Relaxed structures from a DFT study of these cases:
- MoO2Cl2 adsorbed on a full inhibitor layer of octylphosphonic acid (bound by OctPO3H2 → PC8H18O3* + ½ H2; 5.0 per nm²) on bare TiN(100)
- the reaction [C8H17O3P]H* + MoO2Cl2 → [C8H17O3P]MoOCl2(OH)* at a full inhibitor layer of octylphosphonic acid (bound by OctPO3H2 → PC8H18O3* + ½ H2; 5.0 per nm²) on bare TiN(100)
- the reaction MoO2Cl2 → MoO2Cl* + Cl* at a full inhibitor layer of octylphosphonic acid (bound by OctPO3H2 → PC8H18O3* + ½ H2; 5.0 per nm²) on bare TiN(100)
- MoO2Cl2 adsorbed on a full inhibitor layer of octylphosphonic acid (bound by OctPO3H2 → PC8H18O3* + ½ H2; 5.0 per nm²), less one molecule per cell, on bare TiN(100)
- the reaction [C8H17O3P]H* + MoO2Cl2 → [C8H17O3P]MoOCl2(OH)* at a full inhibitor layer of octylphosphonic acid (bound by OctPO3H2 → PC8H18O3* + ½ H2; 5.0 per nm²), less one molecule per cell, on bare TiN(100)
- the reaction MoO2Cl2 → MoO2Cl* + Cl* at a full inhibitor layer of octylphosphonic acid (bound by OctPO3H2 → PC8H18O3* + ½ H2; 5.0 per nm²), less one molecule per cell, on bare TiN(100)

They can include metastable forms and reference structures, such as a clean host or a free molecule. Learned potentials proposed many of the starting structures, and made any amorphous part.

A slab (C72Cl2H162MoN80O29P9Ti80), relaxed in r2SCAN+rVV10 with the first 80 atoms held:
435
Lattice="13.3585 0 0 0 13.3585 0 0 0 37.5" pbc="T T F"
N 0 0 6
N 6.679 0 6
Ti 4.676 0.668 6
Ti 11.355 0.668 6
N 2.672 1.336 6
N 9.351 1.336 6
Ti 0.668 2.004 6
Ti 7.347 2.004 6
N 5.343 2.672 6
N 12.023 2.672 6
Ti 3.34 3.34 6
Ti 10.019 3.34 6
N 1.336 4.008 6
N 8.015 4.008 6
Ti 6.011 4.676 6
Ti 12.691 4.676 6
N 4.008 5.343 6
N 10.687 5.343 6
Ti 2.004 6.011 6
Ti 8.683 6.011 6
N 0 6.679 6
N 6.679 6.679 6
Ti 4.676 7.347 6
Ti 11.355 7.347 6
N 2.672 8.015 6
N 9.351 8.015 6
Ti 0.668 8.683 6
Ti 7.347 8.683 6
N 5.343 9.351 6
N 12.023 9.351 6
Ti 3.34 10.019 6
Ti 10.019 10.019 6
N 1.336 10.687 6
N 8.015 10.687 6
Ti 6.011 11.355 6
Ti 12.691 11.355 6
N 4.008 12.023 6
N 10.687 12.023 6
Ti 2.004 12.691 6
Ti 8.683 12.691 6
Ti 0 0 8.112
Ti 6.679 0 8.112
N 4.676 0.668 8.112
N 11.355 0.668 8.112
Ti 2.672 1.336 8.112
Ti 9.351 1.336 8.112
N 0.668 2.004 8.112
N 7.347 2.004 8.112
Ti 5.343 2.672 8.112
Ti 12.023 2.672 8.112
N 3.34 3.34 8.112
N 10.019 3.34 8.112
Ti 1.336 4.008 8.112
Ti 8.015 4.008 8.112
N 6.011 4.676 8.112
N 12.691 4.676 8.112
Ti 4.008 5.343 8.112
Ti 10.687 5.343 8.112
N 2.004 6.011 8.112
N 8.683 6.011 8.112
Ti 0 6.679 8.112
Ti 6.679 6.679 8.112
N 4.676 7.347 8.112
N 11.355 7.347 8.112
Ti 2.672 8.015 8.112
Ti 9.351 8.015 8.112
N 0.668 8.683 8.112
N 7.347 8.683 8.112
Ti 5.343 9.351 8.112
Ti 12.023 9.351 8.112
N 3.34 10.019 8.112
N 10.019 10.019 8.112
Ti 1.336 10.687 8.112
Ti 8.015 10.687 8.112
N 6.011 11.355 8.112
N 12.691 11.355 8.112
Ti 4.008 12.023 8.112
Ti 10.687 12.023 8.112
N 2.004 12.691 8.112
N 8.683 12.691 8.112
Ti 4.676 0.676 10.233
Ti 11.353 0.658 10.229
Ti 0.663 2.006 10.229
Ti 7.353 2.005 10.224
Ti 3.338 3.337 10.222
Ti 10.02 3.337 10.224
N 8.014 4.004 10.247
Ti 6.001 4.659 10.218
Ti 12.684 4.671 10.225
Ti 1.993 6.013 10.228
Ti 8.698 5.986 10.211
N 6.679 6.68 10.234
Ti 11.375 7.344 10.222
Ti 4.655 7.354 10.214
N 9.351 8.014 10.232
Ti 0.678 8.683 10.227
Ti 7.332 8.711 10.214
N 12.027 9.351 10.249
Ti 3.346 10.023 10.231
Ti 10.028 10.035 10.216
Ti 6.01 11.352 10.222
Ti 12.689 11.358 10.234
Ti 2.005 12.687 10.226
Ti 8.677 12.685 10.235
N 0 0 10.26
N 6.678 0 10.261
N 2.669 1.335 10.257
N 9.351 1.331 10.261
N 5.344 2.669 10.258
N 12.02 2.667 10.261
N 1.333 4.008 10.259
N 4.002 5.345 10.251
N 10.69 5.342 10.251
N 0.001 6.678 10.259
N 2.669 8.018 10.259
N 5.34 9.351 10.258
N 1.336 10.687 10.261
N 8.017 10.69 10.254
N 4.009 12.027 10.261
N 10.685 12.024 10.263
Ti 6.684 6.681 12.21
Ti 9.348 8.01 12.21
N 11.362 0.647 12.29
N 4.67 0.695 12.31
N 0.655 2.021 12.304
N 7.356 1.992 12.287
N 3.348 3.331 12.286
N 10.01 3.352 12.296
N 6.008 4.709 12.292
N 12.693 4.66 12.292
Ti 3.993 5.35 12.345
N 1.991 6.03 12.303
N 8.676 6.026 12.331
N 4.693 7.329 12.281
N 11.339 7.363 12.308
N 0.677 8.669 12.295
N 7.353 8.664 12.336
Ti 12.029 9.349 12.343
N 3.336 10.039 12.306
N 10.027 9.991 12.286
N 6.023 11.337 12.282
N 12.681 11.364 12.321
N 2.015 12.678 12.287
N 8.673 12.696 12.323
Ti 6.684 0.006 12.371
Ti 2.672 1.343 12.361
Ti 9.346 1.326 12.389
Ti 5.348 2.686 12.386
Ti 12.015 2.675 12.372
Ti 1.325 4.005 12.383
Ti 8.031 4.023 12.35
Ti 10.674 5.347 12.379
Ti 13.348 6.677 12.37
Ti 2.671 8.015 12.392
Ti 5.363 9.346 12.402
Ti 1.334 10.691 12.366
Ti 8.007 10.662 12.384
Ti 4.007 12.019 12.387
Ti 10.673 12.008 12.379
Ti 13.35 13.352 12.386
O 0.213 0.072 14.361
O 2.463 1.258 14.429
O 9.554 1.378 14.359
O 11.809 2.553 14.446
O 5.571 2.882 14.358
O 7.903 3.949 14.394
O 1.527 4.087 14.359
O 3.765 5.278 14.425
O 10.838 5.389 14.357
O 2.913 8.089 14.358
O 5.204 9.226 14.39
O 12.248 9.391 14.4
O 8.206 10.644 14.369
O 4.221 12.13 14.358
O 6.499 13.274 14.436
O 13.107 6.565 14.464
O 1.141 10.597 14.452
O 10.464 11.83 14.483
H 5.083 5.204 15.114
P 1.225 0.805 15.228
H 3.791 1.101 15.234
P 10.575 2.082 15.242
P 6.594 3.682 15.151
P 2.535 4.815 15.232
P 11.813 6.178 15.213
H 11.482 8.28 15.169
P 3.98 8.794 15.193
P 9.204 11.381 15.25
P 5.232 12.876 15.219
H 13.147 2.385 15.292
H 9.224 3.733 15.32
H 1.068 6.363 15.324
P 13.279 10.145 15.257
H 2.566 10.39 15.308
H 11.779 11.67 15.333
H 7.823 13.023 15.302
O 5.998 5.08 15.541
O 11.104 7.503 15.687
O 4.543 0.786 15.822
O 0.516 2.035 15.889
O 9.873 3.296 15.939
O 1.817 6.033 15.906
O 3.28 10.019 15.891
O 12.532 11.348 15.922
O 8.509 12.618 15.911
H 5.164 7.02 16.163
H 11.787 0.342 16.277
H 3.767 3.087 16.261
H 1.155 8.421 16.266
H 10.289 9.567 16.309
H 2.452 12.457 16.304
H 7.626 2.01 16.417
H 12.844 4.43 16.357
H 6.376 11.172 16.381
C 11.039 1.054 16.631
C 3.05 3.826 16.629
C 4.514 7.797 16.565
C 0.413 9.131 16.642
C 9.586 10.328 16.649
C 1.7 13.174 16.642
C 6.937 2.822 16.674
C 12.173 5.231 16.691
C 5.651 11.935 16.675
H 8.647 9.796 16.847
H 10.134 0.483 16.853
H 2.149 3.28 16.92
H 11.23 4.745 16.949
H 12.884 8.553 16.916
H 4.73 11.407 16.932
H 0.799 12.604 16.883
H 5.996 2.345 16.961
H 3.619 7.306 16.955
H 6.136 9.038 17.273
H 8.356 4.243 17.507
H 3.07 1.157 17.65
H 4.53 5.11 17.559
H 0.31 6.475 17.649
H 1.765 10.524 17.608
H 7.036 13.318 17.617
H 12.415 2.36 17.681
C 5.242 8.55 17.676
H 10.975 11.6 17.713
C 7.488 3.661 17.826
C 3.609 4.589 17.834
C 2.177 0.575 17.882
C 11.521 1.772 17.893
C 12.756 5.942 17.913
C 0.941 9.864 17.877
C 10.094 10.993 17.928
C 6.136 12.754 17.872
H 5.369 0.128 18.146
H 6.728 4.38 18.148
H 2.891 5.355 18.146
H 4.599 9.343 18.071
H 1.403 1.285 18.194
H 10.753 2.473 18.235
H 12.039 6.686 18.281
H 0.147 10.493 18.297
H 9.329 11.671 18.321
H 6.298 6.827 18.418
H 2.139 8.178 18.463
H 12.535 0.019 18.63
H 8.563 1.982 18.615
H 0.394 4.173 18.623
H 11.197 9.257 18.553
H 4.569 2.856 18.683
H 3.217 12.235 18.695
C 5.631 7.607 18.807
H 7.122 11.06 18.751
C 1.424 8.871 18.927
C 11.831 0.775 19.005
C 7.876 2.755 18.985
C 3.887 3.654 19.006
C 13.076 4.942 19.024
C 10.461 9.951 18.982
C 2.486 12.983 19.032
C 6.43 11.854 19.061
H 4.73 7.09 19.158
H 9.581 9.342 19.226
H 10.916 0.227 19.269
H 6.984 2.215 19.331
H 2.956 3.152 19.296
H 12.161 4.414 19.318
H 0.58 8.255 19.258
H 1.581 12.42 19.294
H 5.509 11.341 19.367
H 7.218 8.793 19.655
H 9.447 3.961 19.838
H 2.941 10.115 19.809
H 5.417 4.856 19.927
H 7.96 13.079 19.946
H 3.957 0.848 20.015
H 13.339 1.951 19.989
H 1.296 6.065 19.958
C 6.289 8.31 19.984
H 11.883 11.209 19.987
C 2.074 9.527 20.135
C 8.52 3.468 20.165
C 4.482 4.361 20.216
C 3.026 0.328 20.27
C 12.41 1.429 20.251
C 0.359 5.576 20.252
H 5.635 9.121 20.33
C 11.036 10.563 20.252
C 7.023 12.593 20.251
H 7.859 4.267 20.523
H 3.804 5.163 20.54
H 6.349 0.047 20.556
H 2.321 1.11 20.581
H 11.723 2.207 20.608
H 13.066 6.373 20.636
H 1.373 10.246 20.58
H 10.29 11.225 20.714
H 7.244 6.568 20.819
H 3.191 7.792 20.757
H 12.227 8.858 20.792
H 9.439 1.679 20.913
H 1.282 3.775 20.992
H 13.356 13.013 21.02
H 5.399 2.604 21.05
H 7.899 10.827 21.099
H 3.949 11.935 21.111
C 6.579 7.377 21.151
C 2.501 8.526 21.198
C 8.82 2.501 21.301
C 11.503 9.531 21.271
C 12.682 0.444 21.379
C 4.751 3.425 21.387
C 0.642 4.583 21.374
C 7.287 11.675 21.434
C 3.278 12.741 21.437
H 5.644 6.893 21.457
H 1.624 7.955 21.521
H 7.881 2.032 21.623
H 10.659 8.897 21.576
H 11.747 13.293 21.65
H 3.81 2.955 21.698
H 13.063 4.105 21.683
H 2.337 12.25 21.714
H 6.338 11.239 21.773
H 8.16 8.517 22.068
H 4.088 9.664 22.11
H 10.454 3.585 22.209
H 12.967 10.811 22.184
H 6.355 4.552 22.279
H 2.258 5.678 22.284
H 8.928 12.79 22.261
H 4.838 0.516 22.392
H 0.887 1.55 22.359
C 7.192 8.082 22.351
C 3.155 9.169 22.413
C 9.509 3.112 22.511
C 12.146 10.156 22.502
C 13.283 1.093 22.618
C 5.399 4.11 22.583
C 1.311 5.215 22.589
H 6.555 8.93 22.633
C 7.979 12.358 22.603
C 3.877 0.06 22.662
H 2.504 9.966 22.792
H 12.64 1.92 22.944
H 8.892 3.918 22.927
H 4.769 4.95 22.904
H 7.37 13.206 22.945
H 3.23 0.89 22.975
H 0.68 6.032 22.965
H 0.021 8.466 22.982
H 11.419 10.81 23.003
H 10.384 1.26 23.146
H 4.079 7.375 23.15
H 2.166 3.39 23.334
H 8.03 6.336 23.291
H 6.237 2.323 23.424
H 8.808 10.549 23.401
H 0.749 12.647 23.437
C 3.443 8.182 23.535
C 12.678 9.134 23.499
H 4.687 11.615 23.498
C 9.781 2.064 23.584
C 7.376 7.175 23.56
C 1.575 4.23 23.72
C 0.121 0.122 23.773
C 5.629 3.173 23.761
H 6.408 6.735 23.826
H 2.504 7.705 23.837
H 11.856 8.498 23.841
C 8.242 11.414 23.767
C 4.083 12.466 23.833
H 8.832 1.6 23.873
H 12.512 13.035 24.037
H 4.668 2.748 24.074
H 0.624 3.8 24.054
H 7.286 11.014 24.126
H 3.114 12.046 24.129
O 10.901 6.064 24.436
H 0.859 10.391 24.371
H 8.951 8.29 24.548
H 5.048 9.301 24.473
H 11.397 3.132 24.559
H 3.273 5.249 24.609
H 9.96 12.449 24.591
H 7.283 4.251 24.673
C 4.103 8.823 24.746
C 0.013 9.777 24.692
H 5.731 0.16 24.771
H 1.719 1.199 24.77
C 10.472 2.61 24.822
C 7.952 7.901 24.765
C 6.307 3.843 24.948
C 2.296 4.857 24.904
C 8.992 12.061 24.922
C 0.741 0.768 25.004
C 4.749 13.118 25.036
H 7.328 8.75 25.053
H 3.459 9.593 25.18
H 12.685 10.425 25.242
H 9.825 3.317 25.344
H 5.704 4.672 25.329
H 1.719 5.687 25.319
H 8.43 12.9 25.34
H 4.15 0.589 25.419
H 0.111 1.577 25.383
H 0.39 9.028 25.392
H 10.726 1.814 25.526
H 4.316 8.087 25.524
H 8.024 7.238 25.629
H 2.453 4.133 25.706
H 9.176 11.347 25.727
H 0.88 0.045 25.81
H 6.461 3.142 25.77
H 4.888 12.404 25.85
Mo 10.872 6.065 26.127
O 9.43 5.386 26.677
Cl 12.636 4.891 26.93
Cl 11.069 8.18 26.913

A slab (C72Cl2H162MoN80O29P9Ti80), relaxed in r2SCAN+rVV10 with the first 80 atoms held:
435
Lattice="13.3585 0 0 0 13.3585 0 0 0 37.5" pbc="T T F"
N 0 0 6
N 6.679 0 6
Ti 4.676 0.668 6
Ti 11.355 0.668 6
N 2.672 1.336 6
N 9.351 1.336 6
Ti 0.668 2.004 6
Ti 7.347 2.004 6
N 5.343 2.672 6
N 12.023 2.672 6
Ti 3.34 3.34 6
Ti 10.019 3.34 6
N 1.336 4.008 6
N 8.015 4.008 6
Ti 6.011 4.676 6
Ti 12.691 4.676 6
N 4.008 5.343 6
N 10.687 5.343 6
Ti 2.004 6.011 6
Ti 8.683 6.011 6
N 0 6.679 6
N 6.679 6.679 6
Ti 4.676 7.347 6
Ti 11.355 7.347 6
N 2.672 8.015 6
N 9.351 8.015 6
Ti 0.668 8.683 6
Ti 7.347 8.683 6
N 5.343 9.351 6
N 12.023 9.351 6
Ti 3.34 10.019 6
Ti 10.019 10.019 6
N 1.336 10.687 6
N 8.015 10.687 6
Ti 6.011 11.355 6
Ti 12.691 11.355 6
N 4.008 12.023 6
N 10.687 12.023 6
Ti 2.004 12.691 6
Ti 8.683 12.691 6
Ti 0 0 8.112
Ti 6.679 0 8.112
N 4.676 0.668 8.112
N 11.355 0.668 8.112
Ti 2.672 1.336 8.112
Ti 9.351 1.336 8.112
N 0.668 2.004 8.112
N 7.347 2.004 8.112
Ti 5.343 2.672 8.112
Ti 12.023 2.672 8.112
N 3.34 3.34 8.112
N 10.019 3.34 8.112
Ti 1.336 4.008 8.112
Ti 8.015 4.008 8.112
N 6.011 4.676 8.112
N 12.691 4.676 8.112
Ti 4.008 5.343 8.112
Ti 10.687 5.343 8.112
N 2.004 6.011 8.112
N 8.683 6.011 8.112
Ti 0 6.679 8.112
Ti 6.679 6.679 8.112
N 4.676 7.347 8.112
N 11.355 7.347 8.112
Ti 2.672 8.015 8.112
Ti 9.351 8.015 8.112
N 0.668 8.683 8.112
N 7.347 8.683 8.112
Ti 5.343 9.351 8.112
Ti 12.023 9.351 8.112
N 3.34 10.019 8.112
N 10.019 10.019 8.112
Ti 1.336 10.687 8.112
Ti 8.015 10.687 8.112
N 6.011 11.355 8.112
N 12.691 11.355 8.112
Ti 4.008 12.023 8.112
Ti 10.687 12.023 8.112
N 2.004 12.691 8.112
N 8.683 12.691 8.112
Ti 4.676 0.676 10.233
Ti 11.354 0.658 10.229
Ti 0.664 2.004 10.227
Ti 7.356 2.003 10.224
Ti 3.335 3.335 10.222
Ti 10.02 3.339 10.224
N 8.014 4.004 10.245
Ti 6 4.662 10.223
Ti 12.684 4.671 10.224
Ti 1.994 6.015 10.229
Ti 8.698 5.986 10.212
N 6.679 6.68 10.234
Ti 11.375 7.344 10.223
Ti 4.655 7.354 10.215
N 9.351 8.014 10.232
Ti 0.678 8.683 10.227
Ti 7.332 8.709 10.214
Ti 3.346 10.025 10.233
Ti 10.029 10.034 10.217
Ti 6.01 11.351 10.222
Ti 12.689 11.359 10.235
Ti 2.006 12.69 10.226
Ti 8.679 12.684 10.234
N 0.001 -0.001 10.262
N 6.679 0 10.259
N 2.67 1.336 10.262
N 9.352 1.331 10.26
N 5.345 2.67 10.251
N 12.02 2.667 10.26
N 1.332 4.008 10.258
N 4.002 5.344 10.252
N 10.69 5.342 10.251
N 0.001 6.678 10.258
N 2.669 8.019 10.259
N 5.339 9.352 10.258
N 12.028 9.351 10.251
N 1.337 10.688 10.262
N 8.017 10.689 10.254
N 4.01 12.027 10.263
N 10.686 12.024 10.263
Ti 6.682 6.678 12.212
Ti 9.347 8.01 12.209
N 11.363 0.646 12.29
N 4.673 0.698 12.308
N 0.65 2.023 12.291
N 7.356 1.993 12.29
Ti 5.355 2.692 12.346
N 3.347 3.332 12.286
N 10.011 3.351 12.296
Ti 8.03 4.023 12.342
N 6.006 4.703 12.305
N 12.692 4.66 12.291
Ti 3.99 5.349 12.344
N 1.991 6.031 12.305
N 8.676 6.026 12.332
N 4.693 7.328 12.281
N 11.339 7.363 12.309
N 0.677 8.67 12.296
N 7.353 8.664 12.336
Ti 12.029 9.349 12.344
N 3.336 10.042 12.309
N 10.027 9.99 12.286
N 6.022 11.337 12.282
N 12.682 11.364 12.321
N 2.016 12.678 12.283
N 8.675 12.694 12.32
Ti 6.692 0.002 12.361
Ti 2.679 1.348 12.4
Ti 9.345 1.327 12.387
Ti 12.013 2.676 12.372
Ti 1.323 4.005 12.38
Ti 10.674 5.348 12.379
Ti 13.348 6.678 12.368
Ti 2.672 8.015 12.392
Ti 5.362 9.349 12.4
Ti 1.336 10.689 12.366
Ti 8.008 10.66 12.383
Ti 4.008 12.027 12.395
Ti 10.673 12.007 12.378
Ti 13.348 13.351 12.398
O 0.216 0.067 14.361
O 2.445 1.28 14.37
O 9.557 1.371 14.36
O 11.815 2.548 14.44
O 5.571 2.866 14.407
O 7.904 3.947 14.396
O 1.508 4.095 14.359
O 3.758 5.26 14.434
O 10.837 5.389 14.361
O 2.916 8.091 14.357
O 5.206 9.232 14.388
O 12.25 9.39 14.404
O 8.205 10.641 14.368
O 4.22 12.178 14.373
O 6.531 13.248 14.419
O 13.105 6.566 14.464
O 1.142 10.596 14.453
O 10.464 11.826 14.487
H 5.061 5.214 15.093
P 1.257 0.808 15.202
H 4.9 1.663 15.205
P 10.585 2.071 15.238
P 6.605 3.714 15.166
P 2.516 4.817 15.235
P 11.814 6.175 15.216
H 11.484 8.276 15.176
P 3.981 8.802 15.189
P 5.254 12.907 15.216
H 13.177 2.381 15.298
H 9.247 3.731 15.322
H 1.062 6.377 15.317
P 13.281 10.144 15.261
H 2.56 10.393 15.303
P 9.206 11.371 15.252
H 11.785 11.671 15.34
H 7.84 13.019 15.306
O 5.996 5.115 15.501
O 11.108 7.5 15.695
O 4.702 0.889 15.805
O 0.535 2.02 15.893
O 9.884 3.284 15.943
O 1.813 6.048 15.899
O 3.282 10.029 15.882
O 12.536 11.347 15.929
O 8.512 12.604 15.925
H 5.158 7.025 16.157
H 11.806 0.336 16.267
H 3.647 3.033 16.293
H 1.16 8.42 16.264
H 10.286 9.551 16.304
H 2.517 12.471 16.251
H 12.845 4.424 16.355
H 6.304 11.173 16.402
H 7.613 2.057 16.465
C 11.054 1.043 16.624
C 2.999 3.836 16.649
C 4.519 7.809 16.562
C 0.421 9.13 16.645
C 9.585 10.312 16.646
C 1.758 13.173 16.604
C 6.953 2.896 16.712
C 12.179 5.226 16.693
C 5.606 11.964 16.691
H 10.151 0.467 16.846
H 8.645 9.782 16.843
H 12.893 8.552 16.923
H 4.67 11.462 16.946
H 0.867 12.589 16.85
H 6.011 2.454 17.048
H 2.071 3.354 16.968
H 11.235 4.741 16.954
H 3.626 7.328 16.969
H 6.152 9.057 17.225
H 8.431 4.29 17.489
H 4.558 5.073 17.518
H 3.138 1.137 17.612
H 0.318 6.47 17.648
H 1.774 10.526 17.603
H 7.018 13.336 17.603
H 12.432 2.344 17.675
C 5.271 8.567 17.653
H 10.971 11.587 17.71
C 2.234 0.573 17.845
C 7.55 3.744 17.832
C 3.624 4.594 17.823
C 11.535 1.76 17.887
C 12.767 5.933 17.916
C 0.957 9.86 17.879
C 10.095 10.972 17.926
C 6.119 12.779 17.878
H 1.47 1.299 18.143
H 2.945 5.396 18.137
H 4.636 9.36 18.063
H 5.365 0.161 18.161
H 10.77 2.464 18.228
H 6.818 4.492 18.152
H 12.051 6.673 18.292
H 0.165 10.482 18.31
H 9.328 11.642 18.329
H 6.357 6.853 18.362
H 2.166 8.173 18.439
H 11.217 9.242 18.527
H 12.54 0.002 18.623
H 8.576 2.039 18.631
H 0.404 4.156 18.61
H 4.541 2.847 18.689
H 3.231 12.222 18.694
C 5.698 7.629 18.773
H 7.119 11.092 18.757
C 1.459 8.864 18.918
C 11.839 0.761 18.999
C 7.922 2.842 19
C 3.889 3.672 19.007
C 13.098 4.93 19.021
C 10.478 9.925 18.968
C 2.509 12.987 19.01
C 6.43 11.888 19.069
H 4.813 7.105 19.152
H 9.605 9.304 19.21
H 10.921 0.218 19.263
H 2.947 3.203 19.317
H 12.184 4.406 19.328
H 0.623 8.245 19.261
H 1.59 12.443 19.262
H 7.016 2.339 19.365
H 5.513 11.376 19.392
H 7.301 8.831 19.559
H 9.549 3.995 19.815
H 2.991 10.107 19.776
H 5.471 4.835 19.892
H 1.345 6.03 19.936
C 6.393 8.334 19.926
H 7.971 13.119 19.924
H 3.977 0.845 20.005
H 0.004 1.912 19.986
H 11.888 11.189 19.979
C 2.133 9.514 20.117
C 12.422 1.41 20.245
C 8.605 3.548 20.158
C 4.522 4.378 20.198
C 0.404 5.556 20.242
C 11.053 10.527 20.242
C 7.035 12.64 20.244
C 3.039 0.333 20.251
H 5.745 9.134 20.306
H 6.366 0.099 20.545
H 7.981 4.382 20.503
H 3.876 5.209 20.514
H 2.337 1.123 20.551
H 11.747 2.203 20.594
H 13.128 6.365 20.631
H 1.44 10.228 20.583
H 7.39 6.586 20.682
H 3.265 7.775 20.696
H 12.276 8.832 20.735
H 10.302 11.169 20.721
H 9.461 1.745 20.956
H 1.292 3.735 20.976
H 13.327 12.979 21.024
H 5.372 2.596 21.05
C 6.752 7.394 21.066
H 7.918 10.884 21.106
H 3.935 11.935 21.108
C 2.589 8.506 21.162
C 11.544 9.482 21.235
C 8.871 2.6 21.317
C 12.667 0.424 21.379
C 4.766 3.451 21.38
C 0.683 4.563 21.365
H 5.838 6.909 21.43
C 7.309 11.736 21.436
C 3.273 12.75 21.425
H 1.722 7.933 21.507
H 10.713 8.828 21.53
H 11.72 13.293 21.646
H 7.916 2.177 21.656
H 3.81 3.028 21.712
H 13.098 4.113 21.695
H 2.324 12.272 21.7
H 6.362 11.304 21.787
H 8.382 8.547 21.868
H 4.21 9.626 22.038
H 10.555 3.635 22.182
H 6.434 4.515 22.234
H 2.353 5.601 22.242
C 7.456 8.079 22.228
H 12.998 10.757 22.17
H 8.959 12.854 22.243
H 4.839 0.514 22.38
H 0.88 1.518 22.358
C 3.28 9.138 22.362
C 9.582 3.237 22.501
C 12.186 10.084 22.477
C 3.874 0.068 22.649
C 13.275 1.063 22.618
C 5.46 4.125 22.556
C 1.389 5.185 22.563
H 6.831 8.901 22.6
C 8.008 12.43 22.594
H 2.647 9.939 22.764
H 9.006 4.102 22.852
H 4.876 5.001 22.869
H 0.797 6.03 22.935
H 0.073 8.388 22.893
H 7.406 13.285 22.93
H 3.234 0.905 22.959
H 12.637 1.89 22.953
H 8.375 6.294 22.984
H 11.456 10.718 22.999
H 4.194 7.323 23.061
H 10.336 1.388 23.29
H 2.182 3.342 23.342
H 6.219 2.314 23.421
C 7.78 7.13 23.373
C 12.736 9.039 23.437
H 8.842 10.63 23.408
H 0.753 12.616 23.425
C 3.588 8.141 23.471
H 4.666 11.619 23.493
C 9.782 2.263 23.653
C 5.656 3.198 23.747
C 1.62 4.21 23.71
H 6.848 6.69 23.746
C 0.116 0.082 23.766
H 2.651 7.684 23.805
H 11.926 8.385 23.774
C 8.274 11.497 23.767
C 4.071 12.477 23.824
H 8.804 1.885 23.974
H 12.51 12.984 24.021
H 4.679 2.825 24.077
H 0.654 3.821 24.051
H 7.319 11.098 24.131
H 3.098 12.069 24.125
H 9.473 8.223 24.172
H 0.911 10.291 24.323
H 5.26 9.205 24.359
H 11.49 3.257 24.535
C 8.528 7.795 24.52
H 7.366 4.214 24.617
H 3.347 5.198 24.577
C 0.086 9.646 24.639
H 9.992 12.543 24.577
C 4.305 8.763 24.661
H 5.733 0.157 24.754
H 1.695 1.171 24.778
C 10.509 2.879 24.837
C 6.375 3.86 24.914
C 2.362 4.835 24.882
O 12.351 6.005 24.945
C 9.024 12.161 24.912
C 0.724 0.724 25.004
H 7.939 8.607 24.953
C 4.745 13.131 25.022
H 3.702 9.556 25.11
H 9.944 3.72 25.247
H 12.761 10.257 25.235
H 5.816 4.723 25.282
H 1.81 5.691 25.281
H 8.76 7.085 25.315
H 0.497 8.875 25.292
H 8.461 13.007 25.315
H 4.157 0.613 25.398
H 0.081 1.519 25.389
H 4.513 8.022 25.435
H 10.663 2.157 25.641
H 6.505 3.169 25.749
H 2.504 4.122 25.697
H 9.205 11.461 25.73
H 4.876 12.423 25.843
H 0.87 13.354 25.804
Mo 12.103 5.791 26.604
O 10.45 5.816 26.934
Cl 13.012 3.83 27.289
Cl 13.138 7.442 27.757
